Computed values

[HLE17] triclinic RbSbS2 (space group P-1, no. 2), substitutional lead impurity at the antimony site (Pb_{Sb}) (site 2 of 2), 12.5% Pb: net spin moment of the cell = 1.018 μB, largest spin moment on one atom = 0.195 μB
[r2SCAN] tetragonal AgAl3As2Te2 (space group P-4m2, no. 115), substitutional selenium impurity at the tellurium site (Se_{Te}), 1 in 8: substitution energy = -0.65 eV
[r2SCAN+SOC] tetragonal YSc2InN (space group P4/mmm, no. 123), neutral interstitial hydrogen atom (H_{i}), 30-atom cell, from the pure elements: formation energy = 0.11 eV
[PBEsol] tetragonal Cs2CdGeTe4 (space group I-42m, no. 121), (100)-oriented surface, 18.0 Å film: electron affinity = 4.22 eV
[PBEsol] La2Rh3Al (space group R-3m), neutral La vacancy, 24-atom cell: density of states within about 0.4 eV of the Fermi level = 0.484 states/eV per atom
[HSE06] rhombohedral ordered Si0.5Ge0.5 (space group R3, no. 146): calculated gap between filled and empty levels = 0.052 eV
[mBEEF] Ti2NbAl9 (space group Immm), neutral N interstitial, 36-atom cell, from the pure elements (remark: doubtful: it includes the strain energy of another functional's geometry): formation energy = -0.74 eV
[r2SCAN+D3(BJ)-ATM] ScHf3Ir12 (space group P4/mmm), neutral Hf vacancy (site 2 of 2), 32-atom cell: density of states within about 0.4 eV of the Fermi level = 0.790 states/eV per atom
[HISS] ZrAg5 (space group C2/m), (100) surface, 13.1 Å film: calculated band gap = 0.00 eV
[rigid-ion Morse (force field)] monoclinic Mg2GeSi2O8 (space group C2/m, no. 12), (001)-oriented surface, 7.6 Å film: surface energy = 1.74 J/m²
[HSE06] tetragonal Ti4MoCo3 (space group P4/mmm, no. 123), (110)-oriented surface, 8.5 Å film: calculated band gap = 0.00 eV
[LAK] RuAl2 (space group Fddd), Pt substituting for Al, 1 in 16 (remark: doubtful: it includes the strain energy of another functional's geometry): substitution energy = 1.79 eV
[r2SCAN] tetragonal Au2CuIn (space group I4/mmm, no. 139): volume = 17.0 Å³ per atom
[r2SCAN] orthorhombic InAl2PSb2 (space group Imm2, no. 44): hole mass (harmonic mean over directions) = 0.195 m_e, shear modulus (Hill average) = 33.44 GPa, Young's modulus (Hill average) = 84.55 GPa, Poisson's ratio (Hill average) = 0.264, longitudinal speed of sound in a polycrystal = 4.874 km/s, transverse speed of sound in a polycrystal = 2.759 km/s
[PBEsol] orthorhombic PuCoC2 (space group Amm2, no. 38), (010)-oriented surface, 11.2 Å film (remark: doubtful): net magnetic moment = 1.21 μB per atom
[mBEEF] hexagonal MgLaPd (space group P-62m, no. 189), (10-10)-oriented surface, 19.8 Å film: work function = 2.77 eV